Calculated properties

Q: What does r2SCAN give for MgZn4Te5 (space group I-4m2)?
A: The mh* (harmonic average over directions) is 0.277 m_0.

Q: What does PBEsol give for Rb2Ag2ThO4 (space group C2/m)?
A: The mh* (harmonic average over directions) is 1.694 m_0, the Voigt–Reuss–Hill shear modulus is 19.11 GPa, the E_VRH is 51.24 GPa, the highest Gamma-point phonon wavenumber of the calculated cell is 619.8 cm^-1, the VRH Poisson's ratio is 0.341 and the longitudinal wave velocity of the polycrystalline aggregate is 3.464 km/s.